Compound & Symmetry & System & Theory & Remark & Formation energy [eV] \\
\hline
tetragonal Y$_{2}$Pt$_{2}$Pd$_{4}$B & I4/mmm & neutral vacant B site, 36-atom simulation cell, with respect to the elemental phases & DFT-HSE06 & doubtful: it includes the strain energy of another functional's geometry & -0.1 \\
tetragonal Co$_{8}$Cu & I4/mmm & neutral vacant Co site (next to 11 Co and 1 Cu), copper-rich, 27 atoms/cell & DFT-PBEsol & - & 1.9 \\
tetragonal La$_{2}$Au$_{3}$GaAl$_{4}$ & P$\bar{4}$m2 & neutral vacant La site, 30-atom simulation cell, with respect to the elemental phases & DFT-HSE06 & doubtful: it includes the strain energy of another functional's geometry & 4.6 \\
rhombohedral InGa$_{3}$Sb$_{4}$ & R3m & neutral In antisite on the Ga site (site 6 of 6), 48-atom simulation cell, with respect to the elemental phases & SOGGA & doubtful: it includes the strain energy of another functional's geometry & 0.1 \\
NbAu2 & I4/mmm & neutral Au-on-Nb antisite, 27-atom cell, Nb-rich & DFT-r2SCAN & - & 1.3 \\
monoclinic ZrCo$_{3}$Si$_{2}$ & C2/m & neutral vacant Si site (7-fold site), 36-atom simulation cell, with respect to the elemental phases & DFT-PBEsol & - & 3.6 \\
monoclinic RbBe$_{2}$F$_{5}$ & C2 & neutral vacant Be site, 32-atom simulation cell, with respect to the elemental phases & DFT (LDA) & doubtful: it includes the strain energy of another functional's geometry & 11.7 \\
MgY3Ag4 & P4/mmm & neutral Mg vacancy, 32-atom cell, from the pure elements & DFT-HSE06 & doubtful: it includes the strain energy of another functional's geometry & 1.8 \\
hexagonal V$_{2}$W & P6$_{3}$/mmc & neutral vacant vanadium site (site 1 of 2), vanadium-rich, 36 atoms/cell & PET-MAD-S 1.6 (machine-learned potential) & - & 1.9 \\
tetragonal MgSc$_{3}$Pd$_{12}$ & P4/mmm & neutral vacant Pd site (site 3 of 5), 32-atom simulation cell, with respect to the elemental phases & r2SCAN+D3(BJ) & - & 1.9 \\
trigonal Mo$_{2}$SSe$_{2}$Te & P3m1 & neutral vacant Mo site (next to 3 S and 3 Se), 24-atom simulation cell, with respect to the elemental phases & rSCAN & doubtful: it includes the strain energy of another functional's geometry & 5.9 \\
trigonal BaMg$_{2}$FeH$_{8}$ & P$\bar{3}$m1 & neutral O interstitial, 36-atom simulation cell, with respect to the elemental phases & DFT-HSE06 & - & -3.5 \\
triclinic FeVP$_{2}$O$_{8}$F$_{2}$ & P$\bar{1}$ & neutral vacant F site, 28-atom simulation cell, with respect to the elemental phases & SCAN+rVV10 & doubtful: it includes the strain energy of another functional's geometry & 3.7 \\
hexagonal LaTa$_{6}$Sn$_{6}$ & P6/mmm & neutral vacant Ta site, 26-atom simulation cell, with respect to the elemental phases & DFT-PBEsol & - & 2.2 \\
cubic PtSbS & P2$_{1}$3 & neutral vacant Pt site, 24-atom simulation cell, with respect to the elemental phases & PET-OMat-S (machine-learned potential) & - & 0.8 \\
orthorhombic W$_{2}$TiVO$_{8}$ & Imm2 & neutral interstitial O, 36-atom simulation cell, with respect to the elemental phases & DFT-PBEsol & doubtful: the cell isn't fully relaxed & 0.1 \\
rhombohedral Mo$_{2}$S$_{3}$Se & R3m & neutral vacant Mo site (site 1 of 4), 36-atom simulation cell, with respect to the elemental phases & optB88-vdW & doubtful: it includes the strain energy of another functional's geometry & 6.0 \\
Ti2Ir9Ni & P4/mmm & neutral N interstitial, 48-atom cell, from the pure elements & DFT-HSE06 & doubtful: it includes the strain energy of another functional's geometry & 1.2 \\
Sr4Bi2Sb & I-42d & neutral Sb vacancy, 28-atom cell, from the pure elements & DFT-HSE06 & doubtful: it includes the strain energy of another functional's geometry & 0.3 \\
trigonal YGaGe & P3m1 & neutral vacant Ge site, 24-atom simulation cell, with respect to the elemental phases & r2SCAN-L & doubtful: it includes the strain energy of another functional's geometry & 0.7 \\
rhombohedral CaIn$_{2}$TiO$_{6}$ & R3 & neutral vacant Ti site, 40-atom simulation cell, with respect to the elemental phases & MACE-MPA-0 (machine-learned potential) & - & 14.1 \\
Mg3Au2Zn2 & Cmmm & neutral Au-on-Zn antisite, 28-atom cell, from the pure elements & AM05 & doubtful: it includes the strain energy of another functional's geometry & -0.8 \\
monoclinic In$_{2}$Ga$_{2}$Se$_{3}$Te & Cm & neutral Se antisite on the Te site, 48-atom simulation cell, with respect to the elemental phases & DFT-r2SCAN & doubtful: it includes the strain energy of another functional's geometry & -0.5 \\
trigonal Ni$_{2}$AuSn$_{2}$ & P3m1 & neutral vacant Au site, 30-atom simulation cell, with respect to the elemental phases & DFT-HSE06 & doubtful: it includes the strain energy of another functional's geometry & 1.1 \\
triclinic Zr$_{3}$Ta$_{4}$C$_{7}$ & P1 & neutral vacant C site (site 3 of 7), 42-atom simulation cell, with respect to the elemental phases & DFT-r2SCAN & - & 0.8 \\
hexagonal CaRu$_{6}$P$_{4}$ & P$\bar{6}$m2 & neutral vacant P site (6-fold site), 33-atom simulation cell, with respect to the elemental phases & PET-OMat-S (machine-learned potential) & - & 4.3 \\
Cd4Sn5GeO16 & P-1 & neutral Ge interstitial, 26-atom cell, from the pure elements & SevenNet-l3i5 (machine-learned potential) & - & 0.7 \\
Ba2PbB6O12 & R-3 & neutral Ba vacancy, 42-atom cell, from the pure elements & LAK & doubtful: it includes the strain energy of another functional's geometry & 9.0 \\
trigonal TiTa$_{4}$NbC$_{6}$ & P3m1 & neutral vacant Ta site (site 3 of 4), 48-atom simulation cell, with respect to the elemental phases & MS-B86bl & doubtful: it includes the strain energy of another functional's geometry & 3.9 \\
Sc6PtSe2 & P-62m & neutral Pt-on-Sc antisite (4-fold site), 27-atom cell, from the pure elements & optB88-vdW & doubtful: it includes the strain energy of another functional's geometry & -1.0 \\
monoclinic Ga$_{2}$Al$_{4}$N$_{5}$As & Cm & neutral Al antisite on the Ga site (next to 4 N), 24-atom simulation cell, with respect to the elemental phases & DFT-PBEsol & - & -1.6 \\
Mg3Pd12Ag & P4/mmm & neutral H interstitial, 32-atom cell, from the pure elements & DFT-HSE06 & doubtful: it includes the strain energy of another functional's geometry & -0.5 \\